Calculations on the Ca$_{2}$Pt$_{4}$P$_{3}$(101) surface (I$\bar{4}$m2, #119) (outermost layer a half layer of Ca, subsurface Pt) with r2SCAN meta-GGA yield a WF of 3.57 eV. Calculations on the TaNb$_{2}$Ir(100) surface (P4$_{2}$/mmc, #131) (outermost layer a half layer of Nb, subsurface Nb$_{2}$Ir) with r2SCAN meta-GGA yield a WF of 4.13 eV. With r2SCAN meta-GGA, we obtain for the LaRhSn$_{2}$(001) surface (Cmcm, #63) (outermost layer LaRhSn$_{2}$, subsurface LaRhSn$_{2}$) a WF of 4.00 eV. With r2SCAN meta-GGA, we obtain for the titanium phosphide(10$\bar{1}$1) surface (P6$_{3}$/mmc, #194) (outermost layer Ti, subsurface P) a WF of 3.20 eV. Calculations on the CaPtCuSi$_{2}$(101) surface (I$\bar{4}$m2, #119) (outermost layer Cu, subsurface Si) with r2SCAN meta-GGA yield a WF of 4.90 eV. With r2SCAN meta-GGA, we obtain for the Hf$_{3}$Mn$_{2}$Ga$_{6}$(010) surface (Pmmn, #59) (outermost layer Ga, subsurface Hf) a WF of 4.43 eV. Calculations on the (110) surface of La2Ni2In (P4/mbm) (ending in half a plane of La over 2 In) with r2SCAN meta-GGA yield a WF of 3.43 eV. With r2SCAN meta-GGA, we obtain for the HfMn$_{6}$Sn$_{6}$(10$\bar{1}$0) surface (P6/mmm, #191) (outermost layer a half layer of Sn, subsurface 4 Mn) a WF of 4.15 eV. Calculations on the FePt$_{4}$(110) surface (I4/m, #87) (outermost layer Fe, subsurface Pt) with r2SCAN meta-GGA yield a WF of 4.46 eV. Calculations on the Y$_{3}$Co$_{2}$Ge$_{3}$(001) surface (Cmcm, #63) (outermost layer Y, subsurface Co) with r2SCAN meta-GGA yield a WF of 2.82 eV. Calculations on the Ti$_{3}$TaN(110) surface (Pm$\bar{3}$m, #221) (outermost layer a half layer of Ti, subsurface TiTaN) with r2SCAN meta-GGA yield a WF of 3.13 eV. With r2SCAN meta-GGA, we obtain for the MgIr$_{2}$(0001) surface (P6$_{3}$/mmc, #194) (outermost layer a half layer of Mg, subsurface 3 Ir) a WF of 4.26 eV. With r2SCAN meta-GGA, we obtain for the ZrNi$_{4}$Ag(111) surface (F$\bar{4}$3m, #216) (outermost layer 3 Ni, subsurface Zr) a WF of 4.92 eV. With r2SCAN+rVV10, we obtain for the BaBi$_{2}$(001) surface (P2$_{1}$/m, #11) (outermost layer Bi, subsurface Bi) a WF of 4.73 eV. Calculations on the (001) surface of Mo8P5 (Pm) (ending in P over Mo) with r2SCAN meta-GGA yield a WF of 5.10 eV. Calculations on the hexagonal Ti$_{6}$Sn$_{5}$(10$\bar{1}$0) surface (outermost layer Ti, subsurface Sn) with r2SCAN meta-GGA yield a WF of 4.10 eV.